According to r2SCAN+rVV10, CsUS3 [P63/mmc, No. 194] has an E_f of -1.6 eV per atom.

According to r2SCAN+rVV10, GdErH2Br4 [P-6m2, No. 187] has an E_f of -1.7 eV per atom.

According to r2SCAN+rVV10, ordered Rb1.5Na0.5USe3 [C2/m, No. 12] has an E_f of -1.6 eV per atom.

At the r²SCAN level, Li2AgPO4 [I-42m, No. 121] shows an E_f of -2.1 eV per atom.

According to r²SCAN, W6Mn6C [Fd-3m, No. 227] has an E_f of 0.1 eV per atom.

According to r2SCAN+rVV10, C12H6N4O2S2 [P21/c, No. 14] has an E_f of 0.0 eV per atom.

At the r²SCAN level, HfFeIr4Zn2 [P4/mmm, No. 123] shows an E_f of -0.5 eV per atom.

At the r²SCAN level, Sr3Ni2In3 [Cmcm, No. 63] shows an E_f of -0.3 eV per atom.

According to r2SCAN+rVV10, BaSr2AgCl8 [P-1] has an E_f of -2.3 eV per atom.

According to r2SCAN+U, CsBe2VF8 [R-3, No. 148] has an E_f of -3.4 eV per atom.

At the r²SCAN level, Ag4MgO6 [R-3m] shows an E_f of -0.6 eV per atom.

At the r²SCAN level, ZrTi2NiPd3As4 [Pm, No. 6] shows an E_f of -0.8 eV per atom.